Calculated properties

With DFT-HSE06, we obtain for substitutional Cu on the Ga site in hexagonal GaN (charge -1, spin 1/2, about Cs symmetry, nucleus: N with 3 Ga at 1.92 Å and 1 Cu at 1.96 Å, 1.96 Å from the atom with the most spin) a p-projected spin magnetization within the atom's PAW sphere of 0.092 electrons. Calculations on Zn on the Ga site in InGaZnO<sub>4</sub> [P2/m] (Ga and Zn ordered in rows, charge +1, spin 1, about Cs symmetry, nucleus: O with 1 Ga at 1.93 Å and 2 Zn at 2.05 to 2.08 Å, with the most spin, mean of 2 alike) with DFT-HSE06 yield a p-projected spin magnetization within the atom's PAW sphere of 0.611 electrons. Calculations on a pair made of substitutional C on the O site and substitutional Mg on the Si site in alpha-quartz SiO<sub>2</sub> [P3<sub>2</sub>21] (charge 0, spin 1, about C1 symmetry, nucleus: O with 2 Si at 1.61 to 1.62 Å, 3.09 Å from the atom with the most spin) with DFT-HSE06 (remark: the ground state is unsure) yield a p-projected spin magnetization within the atom's PAW sphere of 0.007 electrons. Calculations on substitutional Zn on the Al site in alpha-Al<sub>2</sub>O<sub>3</sub> [R-3c] (charge +1, spin 1, about C3 symmetry, nucleus: O with 4 Al at 1.86 to 1.99 Å, 3.81 Å from the atom with the most spin, mean of 3 alike) with DFT-HSE06 yield a p-projected spin magnetization within the atom's PAW sphere of 0.018 electrons. With DFT-HSE06, we obtain for Al on Zr's site in HfZrO4 [Pc] (polar orthorhombic phase, Hf and Zr in alternate (001) planes, charge 0, spin 1/2, about C1 symmetry, nucleus: O with 2 Zr at 2.00 to 2.26 Å and 1 Hf at 2.13 Å, 2.68 Å from the atom with the most spin) (remark: a lower, rearranged state exists) a p-projected spin magnetization within the atom's PAW sphere of 0.046 electrons. Calculations on a vacancy of Si in HfSiO4 [I41/amd] (charge -2, spin 1, about C2 symmetry, nucleus: O with 1 Si at 1.62 Å and 2 Hf at 2.25 to 2.27 Å, 2.22 Å from the atom with the most spin, mean of 2 alike) with DFT-HSE06 (remark: this charge is never the stable one) yield a p-projected spin magnetization within the atom's PAW sphere of 0.068 electrons. With DFT-HSE06, we obtain for interstitial Mo in m-HfO<sub>2</sub> (charge -3, spin 1/2, about C1 symmetry, nucleus: O with 3 Hf at 2.05 to 2.10 Å, 2.97 Å from the atom with the most spin) (remark: this charge is never the stable one) a p-projected spin magnetization within the atom's PAW sphere of 0.032 electrons. Calculations on interstitial Ta in β-Si<sub>3</sub>N<sub>4</sub> (charge +2, spin 3/2, about S6 symmetry, nucleus: N with 3 Si at 1.70 to 1.74 Å, 4.47 Å from the atom with the most spin, mean of 6 alike) with DFT-HSE06 yield a p-projected spin magnetization within the atom's PAW sphere of 0.002 electrons. With DFT-HSE06, we obtain for a pair made of a missing O atom and a missing Si atom in Si<sub>2</sub>N<sub>2</sub>O [Cmc2<sub>1</sub>] (charge -3, spin 1/2, about C1 symmetry, nucleus: N with 3 Si at 1.72 to 1.75 Å, 1.75 Å from the atom with the most spin) a p-projected spin magnetization within the atom's PAW sphere of 0.037 electrons. With DFT-HSE06, we obtain for a pair made of substitutional N on the O site and a missing Ga atom in beta-Ga<sub>2</sub>O<sub>3</sub> [C2/m] (charge -1, spin 1/2, on the Ga site with 4 O at a mean 1.84 Å and the O site with 3 Ga at a mean 1.87 Å, about C1 symmetry, nucleus: O with 1 N at 1.34 Å and 1 Ga at 2.05 Å, 1.34 Å from the atom with the most spin) (remark: this charge is never the stable one) a p-projected spin magnetization within the atom's PAW sphere of 0.198 electrons. Calculations on substitutional Si on the Zr site in m-ZrO<sub>2</sub> (charge +1, spin 1/2, about C1 symmetry, nucleus: O with 3 Zr at 2.08 to 2.17 Å, 2.71 Å from the atom with the most spin) with DFT-HSE06 yield a p-projected spin magnetization within the atom's PAW sphere of 0.023 electrons. Calculations on Co on Zn's site in wurtzite ZnO [P63mc] (charge +1, spin 2, about Cs symmetry, nucleus: O with 1 Co at 1.86 Å and 3 Zn at 2.02 to 2.06 Å, 1.86 Å from the atom with the most spin) with DFT-HSE06 yield a p-projected spin magnetization within the atom's PAW sphere of 0.167 electrons.